Calculated properties

| compound | symmetry | system | functional | median free path (heat carriers) [nm] | median speed (heat carriers) [km/s] | median lifetime (heat carriers) [ps] |
|---|---|---|---|---|---|---|
| Si(SeO3)2 | P21/c | at 600 K | r²SCAN | 23 | 3.1 | 7.1 |
| V2Se9 | C2/c | at 300 K | r²SCAN+rVV10 | 20 | 1.6 | 12 |